Simulation summary

According to r2SCAN+rVV10, WF6 adsorbed on amorphous HfO2 with 6.7 OH/nm² (1.19 nm² periodic slab model) (remark: includes a rearrangement of the surface; one patch of a glass that a learned potential made) has a shortest distance from the molecule's W to the surface's O of 1.77 Å, a shortest distance from the molecule's F to the surface's Hf of 2.14 Å, a shortest distance from the molecule's F to the surface's H of 1.88 Å, an elongation of the molecule's most stretched W-F bond on adsorption of 15 % and a net Bader charge of the adsorbed molecule of -0.60 e.
According to r2SCAN+rVV10, WCl5 adsorbed on Cu2O(100) with 5.6 bridging OH/nm² (model of native copper oxide) (1.43 nm² periodic slab model) (remark: a lower, reacted state exists; an electron probably moves on adsorption; includes a rearrangement of the surface) has a shortest distance from the molecule's W to the surface's O of 2.00 Å, a shortest distance from the molecule's Cl to the surface's Cu of 2.35 Å, a shortest distance from the molecule's Cl to the surface's H of 2.41 Å, an elongation of the molecule's most stretched W-Cl bond on adsorption of 9 % and a net Bader charge of the adsorbed molecule of -0.80 e.